A (110) surface slab of Hf2RhZn (approx. thickness 9 Å, Ir instead of the outermost Rh) was studied in optB88-vdW, where its density of states within about 0.2 eV of the Fermi level equals 0.774 states/eV per atom.
Within v2-sregTM, In4Mg4Sn in I4/mmm is found to have a density of states within about 0.2 eV of the Fermi level of 0.439 states/eV per atom.